DFT results

ZnTiMo(PO₄)₃ in R3c / r²SCAN+U / ∂Eg/∂p: -2.8 meV/GPa / calculated band-gap deformation potential dE_g/d ln V: 0.39 eV / calculated direct band gap deformation potential ∂Eg,dir/∂ln V: 0.37 eV / logarithmic volume derivative of the magnetic moment: 0.07 / bulk modulus −V(∂P/∂V): 136 GPa